Calculated properties

[PET-MAD-S 1.6 (machine-learned potential)] ZrSi4C5 (space group P3m1): formation energy = -0.18 eV per atom
[DFT-PBEsol] Au2CdSiS4 (space group I-42m) (remark: doubtful): lattice constant c = 10.96 Å
[TM] TlNiF3 (space group Pm-3m), on the lattice of TlPdF3: net magnetic moment = 0.40 μB per atom [observed: unstrained TlNiF3 (6H, P63/mmc): saturation moment per atom 0.084 μB (77 K)]
[PET-OMat-S (machine-learned potential)] Ge4Sn3Se2Te5 (space group R3m) (remark: without LO-TO splitting): highest zone-center phonon frequency = 177 cm⁻¹
[MACE-MPA-0 (machine-learned potential)] MnIr5Al4 (space group P4/mmm): bulk modulus = 258 GPa
[AM05] sodium orthophosphate (Na3PO4) (space group I-42m), on the lattice of Ag3PO4: calculated band gap = 3.72 eV
[DFT-HSE06] ordered In0.75Al0.25As0.5Sb0.5 (space group Pmm2): calculated smallest direct gap = 0.556 eV
[DFT-r2SCAN] Tl2AgSb (space group Amm2): volume = 29.2 Å³ per atom